DFT results

At the MACE-MPA-0 (machine-learned potential) level, a neutral sulfur vacancy (V<sub>S</sub>) (next to 1 Cd and 5 Pb) in Pb<sub>6</sub>CdSnS<sub>8</sub> (space group P2/m) (32-atom cell, chemical potentials of the pure elements) shows an E<sub>f</sub> of 1.8 eV.